Calculated properties

KCuUSe$_3$ [Cmcm] | r2SCAN+rVV10 | ΔE$_f$ -1.31 eV per atom
Cu$_6$GaO$_8$ [Fm$\bar{3}$m] | DFT (r2SCAN) | ΔE$_f$ -0.90 eV per atom
TbRe$_2$SiC [Cmcm] | DFT (r2SCAN) | ΔE$_f$ -0.56 eV per atom
charge-disproportionated calcium ferrate(IV) | r2SCAN+U | ΔE$_f$ -2.23 eV per atom
CsFe(SO$_4$)$_2$ [P$\bar{3}$] | r2SCAN+U | ΔE$_f$ -1.80 eV per atom
NaHSO4 [P21/c] | DFT (r2SCAN) | ΔE$_f$ -1.62 eV per atom; vs observed: NaHSO4 (triclinic, P-1): formation enthalpy = -269.2 kcal/mol, or -1.668 eV/atom
CaPdP$_2$O$_7$ [Imma] | DFT (r2SCAN) | ΔE$_f$ -2.35 eV per atom
Cs$_2$CuNbSe$_4$ [Fddd] | r2SCAN+rVV10 | ΔE$_f$ -1.16 eV per atom
Tl$_3$NbS$_4$ [I$\bar{4}$3m] | r2SCAN+rVV10 | ΔE$_f$ -0.77 eV per atom
wurtzite AlP [P63mc] | DFT (r2SCAN) | ΔE$_f$ -0.74 eV per atom; vs observed: AlP (zinc blende, F-43m): formation enthalpy = -167 kJ/mol (298 K)
sodium pentafluorotellurate(IV) [Pnma] | DFT (r2SCAN) | ΔE$_f$ -2.52 eV per atom
AuIrS2 [R-3m] | DFT (r2SCAN) | ΔE$_f$ -0.44 eV per atom